First-principles data

HSE06 predicts that AgZnBi (space group C2/m, monoclinic) has a density of states N(E) averaged over approximately EF ± 0.4 eV of 0.205 states/eV per atom.

SCAN+rVV10 predicts that aluminum-site indium (In_Al) in V2Rh9Al (space group P4/mmm, tetragonal) (substitution level 1/4) has a density of states N(E) averaged over approximately EF ± 0.4 eV of 0.751 states/eV per atom.

TM gives pentatitanium trisilicide (space group P63/mcm, hexagonal) a density of states N(E) averaged over approximately EF ± 0.4 eV of 0.691 states/eV per atom.

optB88-vdW predicts that platinum-site gold (AuPt) in filled skutterudite SrPt4Ge12 (x_Au = 25%) (remark: doubtful: the average over energy may be far from the value at the Fermi level itself, and can even change the other way) has a density of states N(E) averaged over approximately EF ± 0.4 eV of 0.478 states/eV per atom.

r²SCAN predicts that a neutral arsenic monovacancy (VAs) (next to 6 Hf) in HfZrSbAs (space group P-3m1, trigonal) (calculated in a cell of 32 atoms) has a density of states N(E) averaged over approximately EF ± 0.4 eV of 0.466 states/eV per atom.

HSE06 gives TiIrGe (space group P63/mmc, hexagonal) a density of states N(E) averaged over approximately EF ± 0.4 eV of 0.444 states/eV per atom.

PBEsol predicts that Ni substituting for Mg in Mg2Sc6O (space group Fm-3m) (1 in 8) has a density of states N(E) averaged over approximately EF ± 0.4 eV of 1.158 states/eV per atom.

PBEsol predicts that indium-site lead (PbIn) in Pd7In (space group Fm-3m, cubic) (substitution level 1/4) has a density of states N(E) averaged over approximately EF ± 0.4 eV of 1.178 states/eV per atom.